Y3Pd4Zn7 (C2/m) by r2SCAN meta-GGA => optical absorption per unit volume of a small spherical particle in water between 400 and 700 nm 24 μm²/μm³, optical absorption per unit volume of a small spherical particle in water between 700 and 1350 nm 4.1 μm²/μm³
Cs3MnH6 (Fm-3m) by r2SCAN meta-GGA => optical absorption per unit volume of a small spherical particle in water between 400 and 700 nm 2.8 μm²/μm³, optical absorption per unit volume of a small spherical particle in water between 700 and 1350 nm 6.7 μm²/μm³
SrYAu (P4/nmm) by r2SCAN meta-GGA => optical absorption per unit volume of a small spherical particle in water between 400 and 700 nm 29 μm²/μm³, optical absorption per unit volume of a small spherical particle in water between 700 and 1350 nm 7.4 μm²/μm³
Sc2PtCu (P4/mmm) by r2SCAN meta-GGA => optical absorption per unit volume of a small spherical particle in water between 400 and 700 nm 29 μm²/μm³, optical absorption per unit volume of a small spherical particle in water between 700 and 1350 nm 7.2 μm²/μm³
ScHf4Se8 (R-3m) by r2SCAN meta-GGA => optical absorption per unit volume of a small spherical particle in water between 400 and 700 nm 13 μm²/μm³, optical absorption per unit volume of a small spherical particle in water between 700 and 1350 nm 15 μm²/μm³
Cu5Zn8 (I-43m) by r2SCAN meta-GGA => optical absorption per unit volume of a small spherical particle in water between 400 and 700 nm 11 μm²/μm³, optical absorption per unit volume of a small spherical particle in water between 700 and 1350 nm 2.5 μm²/μm³
HfRhPdGa (F-43m) by r2SCAN meta-GGA => optical absorption per unit volume of a small spherical particle in water between 400 and 700 nm 14 μm²/μm³, optical absorption per unit volume of a small spherical particle in water between 700 and 1350 nm 8.6 μm²/μm³
ScZrIrPt (F-43m) by r2SCAN meta-GGA => optical absorption per unit volume of a small spherical particle in water between 400 and 700 nm 23 μm²/μm³, optical absorption per unit volume of a small spherical particle in water between 700 and 1350 nm 4.8 μm²/μm³